Computed values

| formula | space group | system | method | mean atomic volume [A^3/atom] |
|---|---|---|---|---|
| PbSnSTe | P4/mmm, #123 | under an applied pressure of 3 GPa | PBE | 29 |
| platinum zinc antimonide (Pt3Zn3Sb2) | Pmm2, #25 | under an applied pressure of 8 GPa | optB88-vdW | 17 |